DFT results

With r2SCAN-D4//ωB97X-D3(BJ), we obtain for the reaction In(AsH$_3$)(g) + e⁻ → In⁻(g) + AsH$_3$⁺(g) + e⁻ (remark: not checked against measurements; an atom's spin-orbit lowering may be too small) a thermochemical threshold at 0 K of 9.39 eV.

Calculations on a free-standing (210) film of 3 cation layers cut from antipolar orthorhombic (Pbca) Hf0.5Zr0.5O2 (indexed on a 10.0 × 5.2 × 5.1 Å cell, Hf and Zr in alternate planes, bare) with r2SCAN+rVV10 (remark: not checked against measurements; it may have no barrier to the lower form; only metastable; the k-mesh can miss a band edge) yield an average ionization potential of the two surfaces of 5.24 eV, a mean electron affinity of the two faces of 1.87 eV and a calculated electronic band gap (counting any surface states) of 3.37 eV.

Calculations on the gas-phase dissociative electron attachment e⁻ + EtC≡CEt → CH3CH2CCCH2CH2 + H⁻ (parent molecule: 3-hexyne) with PBE0-D3(BJ)//ωB97X-D3(BJ) (remark: not checked against measurements) yield a thermochemical threshold at 0 K of 3.59 eV.

Calculations on an interstitial O2 molecule in amorphous In-Ga-Zn oxide (In:Ga:Zn = 1:3:6) (at a site beside a void where it rests at charge 0 as a triplet O2 molecule, with O bonded to Zn at 2.43 Å, and O bonded to no metal) with DFT (r2SCAN) (remark: a learned potential made the glass; not checked against measurements, and a related check on crystals missed; one site in one model) yield an effective electron correlation energy (U) of 0.60 eV.

Calculations on an O atom (neighbours Zn at 1.99 Å (which has 4 O), In at 2.17 Å (5 O), In at 2.17 Å (6 O), In at 2.22 Å (4 O); 2.69 Å from the defect) at an O vacancy holding one H (charge 0; as H on metal; the missing O was bonded to 3 In and 1 Zn; nearest metals In at 2.0 Å, In at 2.1 Å, Zn at 2.4 Å, Zn at 3.2 Å and Zn at 3.2 Å) in amorphous multicomponent oxide with In, Ga and Zn cations in a mole ratio of 2:1:3 with LAK on r2SCAN geometries (remark: a learned potential made the glass; it may ionize in a larger cell; this form is never the stable one in HSE06) yield a s-projected atomic spin population (PAW sphere) of 0.010 electrons and an atomic p spin population (PAW sphere) of 0.062 electrons.

With optB88-vdW//rev-vdW-DF2, we obtain for a layer of adsorbed SiH on silicon-terminated Mo$_3$Si (110) (in-plane cell area 1.35 nm²) (remark: not checked against measurements) a mean reaction energy per adsorbate for forming the adlayer from SiH$_4$(g) and H$_2$(g), at 0.7 nm⁻² of -0.55 eV, a mean reaction energy per adsorbate for forming the adlayer from SiH$_4$(g) and H$_2$(g), at 3.0 nm⁻² of -0.66 eV, a mean reaction energy per adsorbate for forming the adlayer from SiH$_4$(g) and H$_2$(g), at 5.9 nm⁻² of -0.50 eV, a mean reaction energy per adsorbate for forming the adlayer from SiH$_4$(g) and H$_2$(g), at 8.9 nm⁻² of -0.34 eV, a mean reaction energy per adsorbate for forming the adlayer from SiH$_4$(g) and H$_2$(g), at 11.8 nm⁻² of -0.28 eV and a mean reaction energy per adsorbate for forming the adlayer from SiH$_4$(g) and H$_2$(g), at 13.3 nm⁻² of -0.18 eV.

With rev-vdW-DF2, we obtain for an ordered monolayer of the carboxylic acid C12H24O2 (R-COOH → RCOO* + ½ H2, R = undecyl) on bare Mo(110) (3.58 molecules per nm², 1 per cell) (remark: this kind of calculation missed its lab check; such changes were mostly too negative; a carboxylate has bent over, and binds through its carbon too) a ΔWF upon coating of -0.89 eV.

With ωB97M-V//PBE0-D3(BJ), we obtain for the gas-phase reaction GaMe2(NiPr2) → GaHMe2 + iPrN=CMe2 (remark: not checked against measurements) a ΔH(298 K) of reaction of 112.2 kJ/mol, a ΔG$_r$ at 298 K and 1 bar of 55 kJ/mol, a ΔG$_r$ at 500 K and 1 bar of 15 kJ/mol and a ΔG$_r$ at 700 K and 1 bar of -23 kJ/mol.

Calculations on a Mg$_{i}$ center in YAG (Al$_5$O$_{12}$Y$_3$) with DD-RSH-CAM (remark: a lower state may be missing; a less sure level; this method missed its lab check on levels) yield a luminescence band width at room temperature for capture of a hole by the defect with charge +1 of 0.66 eV.

With r2SCAN+rVV10, we obtain for polar orthorhombic (Pca21) HfO2 with Ba on 3.12% of the cation sites and compensating vacancies on 1.56% of the O sites ((001) film at +2% biaxial strain, one quasi-random Hf31BaO63 cell) a Q$_{Bader}$(Ba), mean of 1.53 e, a Q$_{Bader}$(Hf), mean of 2.73 e and a Q$_{Bader}$(O), mean of -1.37 e.

With r2SCAN-D4/SMD//B3LYP-D4, we obtain for the aqueous cleavage of the Ge-O bond of GeH(GeH3)2-OH (a cluster model of germanium) by H2O2 (keeping its O-O bond) (3 additional explicit H₂O, etchant at 1 mol L⁻¹, associative reaction path) (remark: this method missed its lab check; the change with temperature is unreliable) a log10 of the pseudo-first-order Eyring rate constant per bond in s⁻¹ at 80 °C and 1 mol/L etchant of -0.6.

Calculations on Si on Sn's site in free-standing monolayer 1T-SnS2 with r2SCAN+rVV10 (remark: the carrier is lower when delocalised; one charge is never the lowest in HSE06 (negative U); such values missed their lab check) yield a charge-state transition level (+/2+) referenced to the VBM of 0.31 eV, a charge-state transition level (+/2+) under the CBM of 1.64 eV, a (+2/+1) charge transition level relative to the vacuum level of -6.80 eV, a charge-state transition level (0/+) referenced to the VBM of -0.40 eV, a charge-state transition level (0/+) under the CBM of 2.36 eV and a (+1/0) charge transition level relative to the vacuum level of -7.52 eV.

With PBEsol (partly with r2SCAN force constants) + T-matrix and Boltzmann transport, we obtain for a Mn$_{Si}$ center in beta-N$_4$Si$_3$ (space group P6$_3$/m, hexagonal) (defect density 1e20 cm-3, -2 charge state, 5 unpaired spins, 300 K, BTE-RTA, electron-phonon scattering not included) (remark: the same calculation in r2SCAN missed its lab check on dopants that give free carriers; the defect's scattering is probably a little low; leaves out scattering by the defect's spin or reorientation; may not be converged in the phonon mesh; this method makes the pure crystal's conductivity far too high) a frequency below which phonons carry 50% of the heat of 2.6 THz and a phonon mean-free-path threshold below which 50% of heat conduction occurs of 270 nm.

Calculations on gaseous AlF3(NHMe2) (name: (dimethylamine)trifluoroaluminium) with r2SCAN-D4//ωB97X-D3(BJ) (remark: not checked against measurements) yield a vertical ionization potential of 11.46 eV and an adiabatic ionisation potential (AIP) for forming the cation as weakly bound fragments of 9.48 eV.

With ωB97X-D3(BJ), we obtain for the reactant complex of the gas-phase protolysis Ir(MeCp)(cod) + HCl → Ir(cod)Cl + MeCpH (singlet; MeCpH: 1-methylcyclopentadiene, cod: 1,5-cyclooctadiene) a r(H–C) for the bond made in the reaction of 2.72 Å and a MBO of the H–C bond that forms in the reaction of 0.00.

Calculations on the reaction Ga(acac)2* + F* + Hacac(g) → Ga(acac)3* + HF(g) at a top Ga atom (originally bonded to 3 F and 2 O) on fluorinated β-Ga$_2$O$_3$ (010) surface with an F coverage of 11.6 nm⁻² (surface area of 1.37 nm² per cell) with ωB97M-V//r2SCAN+rVV10 (remark: not checked against measurements; a state may be metastable; crowded by its periodic images; the surface is metastable, as it has a lower form) yield a ligand-uptake reaction energy of 0.32 eV.